Calculated properties

orthorhombic Ga3AlAs4 (Amm2, #38)
functional: MACE-MPA-0 (machine-learned potential)
enthalpy of formation: -0.39 eV atom⁻¹

orthorhombic AuSn2 (Pnnm, #58)
functional: HSE06
remark: doubtful: it includes the strain energy of another functional's geometry
enthalpy of formation: -0.08 eV atom⁻¹
experiment: AuSn2 (Pbca): formation enthalpy = -10.14 kcal/mol (298.15 K)

orthorhombic PtGe2 (Pnnm, #58)
functional: PBEsol
enthalpy of formation: -0.38 eV atom⁻¹

trigonal Sn2SSe2Te (P3m1, #156)
functional: rev-vdW-DF2
enthalpy of formation: -0.27 eV atom⁻¹

Be3ZnS3Te (R3m)
functional: PET-MAD-S 1.6 (machine-learned potential)
enthalpy of formation: -0.93 eV atom⁻¹

trigonal TaW4Ru (P-3m1, #164)
functional: WC
enthalpy of formation: 0.01 eV atom⁻¹

tetragonal Nb5Ru (P4/mmm, #123)
functional: r2SCAN
enthalpy of formation: -0.16 eV atom⁻¹

trigonal ScAgTe2 (P-3m1, #164)
functional: r2SCAN
enthalpy of formation: -0.94 eV atom⁻¹

monoclinic Ba2SiTe4 (P21/m, #11)
functional: SCAN+rVV10
enthalpy of formation: -1.20 eV atom⁻¹

CaLaCuGa (F-43m)
functional: RPA@r2SCAN
enthalpy of formation: -0.31 eV atom⁻¹

Ag3BiS4 (I-42m)
functional: HSE06
enthalpy of formation: -0.08 eV atom⁻¹

tetragonal YNiSi (P4/nmm, #129)
functional: PBEsol
enthalpy of formation: -0.85 eV atom⁻¹

rhombohedral ZnIn4P4S (R3m, #160)
functional: r2SCAN+rVV10
enthalpy of formation: -0.45 eV atom⁻¹

orthorhombic Na2Al2PoTe3 (Fmm2, #42)
functional: r2SCAN
enthalpy of formation: -0.77 eV atom⁻¹

hexagonal TaNb5Te6 (P-62m, #189)
functional: MACE-MPA-0 (machine-learned potential)
remark: doubtful: it relaxed to a cell whose proportions differ from the given one's by over 8%
enthalpy of formation: -0.13 eV atom⁻¹

orthorhombic Hf2RuN3 (Immm, #71)
functional: r2SCAN
enthalpy of formation: -1.19 eV atom⁻¹

tetragonal W2SeO5 (I4/mmm, #139)
functional: HSE06
enthalpy of formation: -1.49 eV atom⁻¹

rhombohedral ScGaAl2O6 (R3m, #160)
functional: PBEsol
enthalpy of formation: -2.83 eV atom⁻¹

CdSc4C2S (P-6m2)
functional: r2SCAN
enthalpy of formation: -1.07 eV atom⁻¹

orthorhombic Hf2NbAlC4 (Pmmm, #47)
functional: PBEsol
enthalpy of formation: -0.52 eV atom⁻¹

Al7P2As3Bi2 (R3m)
functional: SevenNet-l3i5 (machine-learned potential)
enthalpy of formation: -0.31 eV atom⁻¹

A15 Nb3Pt
functional: PBEsol
enthalpy of formation: -0.43 eV atom⁻¹

CaZn4Se4Te (Imm2)
functional: LAK
remark: doubtful: it includes the strain energy of another functional's geometry
enthalpy of formation: -1.01 eV atom⁻¹

Ti3RuZnCd (I4/mmm)
functional: HSE06
enthalpy of formation: -0.29 eV atom⁻¹